Computed values

Crystal  Symmetry  System  Theory  Remark  Result
monoclinic HfO2  P21/c  Sr on Hf's site next to W on Hf's site, charge 0, atom: O with 1 W at 1.83 Å, 1 Hf at 2.21 Å and 1 Sr at 2.49 Å, 1.8 Å from the defect  DFT (r2SCAN)  -  net Bader charge on O in the ground state -1.11 e; change in O Bader charge relative to the perfect crystal 0.18 e
α-cristobalite SiO$_2$(101) with 4.9 Q³ silanols/nm²  -  surface O atom (bonded to Si, and to Co of the adsorbate; 0.4 Å below the adsorbate-free surface's top heavy atom) beside the adsorbed product of the step O-H* + Co(iPr-amd)2 → O-Co(iPr-amd)* + HiPr-amd (iPr-amd = N,N'-diisopropylacetamidinato), coverage 0.61 per nm²  r2SCAN on r2SCAN+rVV10 geometries  the product may have lower forms  net Bader charge of the oxygen atom in the ground state -1.48 e; Bader atomic charge q(O) in the core-hole final state, hole charge counted -0.85 e